With ωB97X-D3(BJ), we obtain for gaseous [(AlH3)2]⁻ (doublet, rearranged, anion of: aluminium trihydride dimer) a lowest Hirshfeld spin population on one H atom of 0.00 and a highest Hirshfeld spin population on one H atom of 0.05. With r2SCAN-D4//ωB97X-D3(BJ), we obtain for dissociative electron attachment to gas-phase ScFCl2 yielding ScCl2⁻ + F (remark: not checked against measurements) a thermochemical threshold energy at 0 K of 5.40 eV.